Simulation summary

Crystal, Symmetry, Case, Functional, Median ħω of optical transitions [eV]
SbOCl, P4/nmm, constrained to the SbOBr lattice, rev-vdW-DF2, 5.182
Cs5AuO2Se, P4/mmm, -, MVS, 7.043